Simulation summary

With GGA-PBEsol, we obtain for orthorhombic CaMg2Pt in Cmcm a volume of 22 Å³/atom.

Calculations on Sn3VN in C2/m with PBEsol+DMFT yield a largest lasting moment of a d shell in the paramagnet of 0.287 μB, a largest instantaneous moment of a d shell of 1.808 μB and a mass enhancement of the quasiparticles of 1.191.

With HSE, we obtain for cubic Rb2TaBr6 in Fm-3m a calculated band gap of 0.0 eV.

Calculations on rhombohedral HfTaCSi in R3m with GGA-PBEsol yield a volume of 14 Å³/atom.

With GGA-PBEsol, we obtain for rhombohedral Cu6Ge in R-3m (at 2 GPa) a volume of 12 Å³/atom.

Calculations on monoclinic Cu2CdSnS3Se in Cm (Cm order with 67% unlike pairs) with r²SCAN yield a calculated band gap of 0.2 eV.

Calculations on hexagonal YPtP in P-6m2 with vdW-DF3-opt1 yield a calculated band gap of 0.0 eV.

Calculations on tetragonal Mn5Pt4Au in P4/mmm (spins ferromagnetic) with GGA-PBEsol yield a net moment of 2.1 μB/atom.